DFT results

| formula | functional | result |
|---|---|---|
| C-face 3C-SiC(111) with 1/3 ML each of CH3, H and N under −0.5% strain | PBEsol | ΔE_graft -0.146 eV per site |
| Si(111) surface strained by +2% with CH3 groups, F atoms and H atoms each occupying one third of the sites | PBEsol | ΔE_graft -0.192 eV per site |
| silicon (111) surface strained by +3% with hydrogen on two thirds of its sites and SH on the rest | Our DFT code (LDA) | ΔE_graft -0.155 eV per site; ionisation potential 4.85 eV; electron affinity χ 4.57 eV |
| diamond (111) with mixed Cl/F/H termination (1/3 ML each) under +1.5% strain | PBEsol | ΔE_graft 0.827 eV per site |
| silicon (111) surface strained by −2% with hydrogen on two thirds of its sites and OH on the rest | VASP (PBE) | ΔE_graft -0.151 eV per site; ionisation potential 4.32 eV; electron affinity χ 3.96 eV |
| 1:1:1 Br/H/SiH3-terminated Si(111) surface (ε = +0.7%) | VASP (PBE) | ΔE_graft -0.242 eV per site; ionisation potential 4.94 eV; electron affinity χ 4.41 eV |
| F/Si(111) | Our DFT code (LDA) | ΔE_graft -0.843 eV per site; ionisation potential 6.67 eV |
| ⅓ CH3 + ⅓ OH + ⅓ SiH3 on Si(111) at −1% strain | Our DFT code (LDA) | ΔE_graft -0.193 eV per site |
| H/OH-functionalized (111) diamond (H:OH = 2:1, ε = −1%) | PBEsol | ΔE_graft 0.309 eV per site |
| ⅔ CH3 + ⅓ H on Ge(111) at +1% strain | PBEsol | ΔE_graft 0.305 eV per site |